Calculated properties

| crystal | space group | case | method | result |
|---|---|---|---|---|
| MgZn<sub>3</sub>O<sub>4</sub> | P3m1 | [0001] axis strained uniaxially by -1% | PET-MAD-S 1.6 (machine-learned potential) | volume 11.8 Å^3/atom |
| WVAs<sub>2</sub>Cl<sub>2</sub> | P-6m2 | at 2 GPa | PBE+D3(BJ) | ΔV/V<sub>0</sub> -3.027 % |
| MnFeCo | P3m1 | [11-20] axis strained uniaxially by +0.8% | DFT (PBEsol) | magnetic moment 0.07 μB/atom |
| Ta<sub>5</sub>MoC<sub>3</sub>N<sub>3</sub> | P3m1 | [11-20] axis strained uniaxially by +2% | DFT (PBEsol) | average strain perpendicular to the loading direction -0.457 % |
| Zr<sub>6</sub>CoGa<sub>2</sub> | P-62m | - | DFT (PBE) | density of electronic states g(E) within roughly 0.2 eV on either side of the Fermi level 1.187 states/eV per atom |
| ScNbPS<sub>2</sub> | R3m | - | optB88-vdW | density of electronic states g(E) within roughly 0.2 eV on either side of the Fermi level 0.491 states/eV per atom |
| HfSnS<sub>4</sub> | C2/m | - | LAK | calculated min. direct gap 1.299 eV |
| Fe<sub>2</sub>Pt<sub>3</sub>Ni<sub>3</sub> | P4mm | [001] axis strained uniaxially by -1% | EAM (force field) | volume 12.2 Å^3/atom |